Simulation summary

compound, space group, case, theory, remark, result, measured
MnZn2CoSe4, P-42m, +1.5% uniaxial strain along [001], AM05, -, D(E) averaged from about 0.2 eV below to about 0.2 eV above EF 0.752 states/eV per atom; spin polarisation in the vicinity of the Fermi level -11.27 %; largest single-site spin moment (m_max) 3.982 Bohr magnetons, -
YRu2P2, I4/mmm, -, DFT (LDA), -, D(E) averaged from about 0.2 eV below to about 0.2 eV above EF 0.390 states/eV per atom, -
Rh3Pt, Pm-3m, -, HISS, -, D(E) averaged from about 0.2 eV below to about 0.2 eV above EF 0.866 states/eV per atom; average Fermi velocity 6.004 10⁵ m/s, -
beta-diniobium carbide, -, -, SOGGA11, -, D(E) averaged from about 0.2 eV below to about 0.2 eV above EF 0.480 states/eV per atom, -
Y3LuB4, Cm, -0.8% (001) biaxial strain, DFT-PBEsol, -, "D(E) averaged from about 0.2 eV below to about 0.2 eV above EF 0.636 states/eV per atom; strain-induced change in total energy 1.450 meV per atom; average in-plane normal stress (+ tensile, − compressive) -1.720 GPa", -
MgScV2N, P4/mmm, -, DFT-r2SCAN, -, "D(E) averaged from about 0.2 eV below to about 0.2 eV above EF 0.785 states/eV per atom; ħω_p (directional average) 3.084 eV; ab-plane unscreened plasma frequency 2.594 eV; Drude ħω_p (c-axis component) 3.882 eV; (ρλ)_avg over directions 15.06 10⁻¹⁶ Ω m²; bulk resistivity × MFP, basal plane 18.82 10⁻¹⁶ Ω m²", -
ordered ZrCuAgIn0.5Al0.5, P-4m2, -, HSE12s+SOC, "doubtful: the k-mesh, or the interpolation on it, may be too coarse", D(E) averaged from about 0.2 eV below to about 0.2 eV above EF 0.336 states/eV per atom, -
TaTiN, P4/nmm, -, DFT-r2SCAN, -, D(E) averaged from about 0.2 eV below to about 0.2 eV above EF 0.785 states/eV per atom, -
RhAg4, I4/m, -, DFT-r2SCAN, -, D(E) averaged from about 0.2 eV below to about 0.2 eV above EF 0.413 states/eV per atom, -
Zr3BN, R32, -, MS-B86bl, -, D(E) averaged from about 0.2 eV below to about 0.2 eV above EF 0.590 states/eV per atom, -
Ir2RhAg, Pmm2, -, rMS-RPBEl, -, D(E) averaged from about 0.2 eV below to about 0.2 eV above EF 1.014 states/eV per atom; average Fermi velocity 3.534 10⁵ m/s, -
MnP-type nickel monosilicide, Pnma, [001] axis strained uniaxially by -1%, DFT-HSE06, -, D(E) averaged from about 0.2 eV below to about 0.2 eV above EF 0.183 states/eV per atom, -
Ta2WMo, Fm-3m, -, OFR2, -, D(E) averaged from about 0.2 eV below to about 0.2 eV above EF 0.710 states/eV per atom; average Fermi velocity 6.812 10⁵ m/s, -
BaCaLa2Au, P4/mmm, -, mBEEF, -, D(E) averaged from about 0.2 eV below to about 0.2 eV above EF 1.222 states/eV per atom, -
Zr2AgIn, Pmm2, -, DFT-PBEsol, -, D(E) averaged from about 0.2 eV below to about 0.2 eV above EF 0.838 states/eV per atom; average Fermi velocity 2.755 10⁵ m/s; G_VRH 34.37 GPa; Young's modulus (Voigt–Reuss–Hill average) 93.29 GPa; ħω_p (directional average) 3.697 eV; (ρλ)_avg over directions 13.66 10⁻¹⁶ Ω m², -
YAuSn, P6_3mc, -, DFT-r2SCAN, -, D(E) averaged from about 0.2 eV below to about 0.2 eV above EF 0.178 states/eV per atom, -
Al4N3P, P3m1, -, DFT-PBEsol, -, D(E) averaged from about 0.2 eV below to about 0.2 eV above EF 0.069 states/eV per atom, -
Pb2ZrNbO6, R3m, -, rSCAN, -, D(E) averaged from about 0.2 eV below to about 0.2 eV above EF 0.419 states/eV per atom, -
Sr2PdZnN, P4/mmm, -, MS-B86bl, -, D(E) averaged from about 0.2 eV below to about 0.2 eV above EF 0.367 states/eV per atom, -
YPdRhGe2, I-4m2, -, DFT (LDA), -, D(E) averaged from about 0.2 eV below to about 0.2 eV above EF 0.633 states/eV per atom, -
ordered MnS0.2Se0.6Te0.2, R3m, -, DFT (LDA), not the ground state, D(E) averaged from about 0.2 eV below to about 0.2 eV above EF 0.395 states/eV per atom; spin polarisation in the vicinity of the Fermi level -80.69 %; largest single-site spin moment (m_max) 4.836 Bohr magnetons, -
FeGa2Te4, P-42m, [001] axis strained uniaxially by -2.4%, DFT-PBEsol, not the ground state, D(E) averaged from about 0.2 eV below to about 0.2 eV above EF 0.462 states/eV per atom; spin polarisation in the vicinity of the Fermi level -60.64 %; largest single-site spin moment (m_max) 3.054 Bohr magnetons; strain-induced change in total energy 1.792 meV per atom; σ_uniaxial (tensile > 0) -0.772 GPa, -
Nb3Ta, Fm-3m, -, r²SCAN+SOC, -, D(E) averaged from about 0.2 eV below to about 0.2 eV above EF 1.431 states/eV per atom; average Fermi velocity 5.298 10⁵ m/s, -
La2AgCd3, P-6m2, using the La2AgIn3 cell parameters, DFT-PBEsol, -, "D(E) averaged from about 0.2 eV below to about 0.2 eV above EF 1.063 states/eV per atom; ħω_p (directional average) 3.355 eV; ab-plane unscreened plasma frequency 3.241 eV; (ρλ)_avg over directions 15.90 10⁻¹⁶ Ω m²; bulk resistivity × MFP, basal plane 17.47 10⁻¹⁶ Ω m²", -
LiCu3, Pmm2, -, AM05, -, D(E) averaged from about 0.2 eV below to about 0.2 eV above EF 0.329 states/eV per atom, -
ordered In0.5Al1.5NAs, P3m1, applied [1-100]–[11-20] shear of +1.2%, revTPSS, -, D(E) averaged from about 0.2 eV below to about 0.2 eV above EF 0.070 states/eV per atom, -
Ba2Au, R-3m, using the Ba2Pt cell parameters, HSEsol, -, D(E) averaged from about 0.2 eV below to about 0.2 eV above EF 0.855 states/eV per atom; average Fermi velocity 4.110 10⁵ m/s, -
Cu2Sb-type manganese aluminum germanide, -, -2% (110) biaxial strain, DFT (LDA), -, "D(E) averaged from about 0.2 eV below to about 0.2 eV above EF 0.631 states/eV per atom; spin polarisation in the vicinity of the Fermi level -53.04 %; largest single-site spin moment (m_max) 1.834 Bohr magnetons; strain-induced change in total energy 10.17 meV per atom; average in-plane normal stress (+ tensile, − compressive) -5.660 GPa", "unstrained MnAlGe (Cu2Sb type, P4/nmm): ordered moment = 1.7 μB (for Mn, M(I) site)"
Ti3S2Te4, P3m1, at 2 GPa, DFT-r2SCAN, "doubtful: the average over energy may be far from the value at the Fermi level itself, and can even change the other way", D(E) averaged from about 0.2 eV below to about 0.2 eV above EF 0.391 states/eV per atom, -
Mg4AuCu3, P4/mmm, -, r²SCAN+SOC, -, D(E) averaged from about 0.2 eV below to about 0.2 eV above EF 0.278 states/eV per atom, -
Pt7Ni, Fm-3m, -, optB88-vdW, -, D(E) averaged from about 0.2 eV below to about 0.2 eV above EF 1.732 states/eV per atom; spin polarisation in the vicinity of the Fermi level -24.59 %; largest single-site spin moment (m_max) 0.858 Bohr magnetons, -
YAg2Zn2, I4/mmm, -, SG4, -, D(E) averaged from about 0.2 eV below to about 0.2 eV above EF 0.528 states/eV per atom, -